{"compound": "reactant complex of the gas-phase protolysis Rh(C2H4)2Cp + CH3C(O)OH → Rh(CH3C(O)O)(C2H4)2 + CpH", "system": "singlet", "method": "r2SCAN-D4//ωB97X-D3(BJ)", "remark": "not checked against measurements", "enthalpy relative to the separated reactants at 298 K [kJ mol⁻¹]": -36.0}
{"compound": "reaction Sc(Me-amd)3* → Sc(CH3NC(CH3)NCH2)(Me-amd)2* + H* on Al/Sc-terminated Al3Sc(111) precovered with 2.0 Me-amd per nm²", "system": "2.03 nm² cell, Me-amd: N,N'-dimethylacetamidinate", "method": "harmonic transition-state theory on rev-vdW-DF2", "remark": "this method missed its lab check on clean surfaces' barriers; the layer rearranges into a higher form than its reference, and a lower one may exist; any barrier to entering the layer is left out; may be too fast, as any rise to the separated fragments isn't counted", "decadic logarithm of the reactive sticking coefficient at 300 °C in the absence of blocking by the layer": -11.2}
{"compound": "4H-SiC", "space_group": "P63mc", "system": "P on C's site next to interstitial C, on the quasi-cubic site of C, net spin 0 μB at charge +3 and 1 μB at charge +2, in a metastable form at charge +3", "method": "hybrid DFT (HSE06)", "remark": "it has rearranged away from the named sites; the pair isn't bound at some charges", "(3+/2+) level relative to the valence band maximum [eV]": 0.35, "(3+/2+) level's depth below the conduction band minimum [eV]": 2.79}
{"compound": "amorphous indium gallium zinc oxide with an atomic ratio of In:Ga:Zn = 2:3:1", "system": "In atom (with a share of the trapped electrons; neighbours O at 2.11, 2.21, 2.23, 2.37 and 2.38 Å; nearest metal In at 2.80 Å; 4.42 Å from the defect) at an O vacancy holding one H (charge -1; as H on metal; the missing O was bonded to 3 In and 1 Ga; nearest metals Ga at 2.0 Å, In at 2.3 Å, In at 2.3 Å, In at 2.4 Å and Ga at 2.8 Å)", "method": "HSE06 on r2SCAN geometries", "remark": "such values missed their lab check, which had only other elements; a learned potential made the glass; it may ionize in a larger cell; metals trap two of the electrons, and in HSE06 such forms are almost never as stable as charge +1; includes a lasting rearrangement of the glass", "¹¹⁵In quadrupole coupling C_Q (eQV_zz/h) [MHz]": -348, "quadrupolar asymmetry parameter ηQ": 0.28}
{"compound": "monoclinic zirconium dioxide", "system": "La–Nb complex (La_Zr–Nb_Zr), charge -1, spin 1/2, about C1 symmetry, nucleus: La with 7 O at 2.27 to 2.45 Å, part of the defect, 3.37 Å from the atom with the most spin", "method": "r2SCAN on HSE06 geometries", "remark": "hardly checked against measurements for such a metal; the isotropic part lacks core polarization", "¹³⁹La isotropic hyperfine coupling constant [MHz]": 0.04, "anisotropic ¹³⁹La hyperfine coupling constant b (A∥ = a + 2b) [MHz]": 0.55}
{"compound": "gallium(III) nitride", "system": "P–N complex (P_N–N_i), charge 0, spin 1/2, about Cs symmetry, nucleus: N with 4 Ga at 1.91 to 1.96 Å, 3.03 Å from the atom with the most spin, mean of 2 alike", "method": "r2SCAN on HSE06 geometries", "remark": "in a test radical the isotropic part was over 25% off the all-electron value", "a_iso(¹⁴N) [MHz]": 10.1, "dipolar hyperfine coupling T of ¹⁴N (A∥ = A_iso + 2T) [MHz]": 1.30}
{"compound": "amorphous indium gallium zinc oxide with an atomic ratio of In:Ga:Zn = 3:2:1", "system": "O atom (bonded to 1 In, 1 Ga and 1 Zn; 3.52 Å from the defect) at an O vacancy holding one H (charge +1; as H on metal; the missing O was bonded to 3 In; nearest metals In at 2.0 Å, In at 2.5 Å, In at 3.2 Å, In at 3.3 Å and Ga at 3.5 Å)", "method": "HSE06 on r2SCAN geometries", "remark": "such values missed their lab check; a learned potential made the glass", "NQCC C_Q for ¹⁷O [MHz]": 5.09}
{"compound": "bare Ta(110) surface", "system": "C atom (in C8H13Pt; bonded to H and 2 C, and to 2 Ta of the surface) of reacted Pt(MeCp)Me3 (split into C8H13Pt (on Ta) and CH3 (on Ta)), coverage 0.81 per nm²", "method": "r2SCAN ΔSCF on r2SCAN+rVV10 geometries", "remark": "its lab check passed, but had no case like this; other products may be lower", "C 1s binding energy (referenced to the Fermi level, calibrated to one measured line) [eV]": 284.01}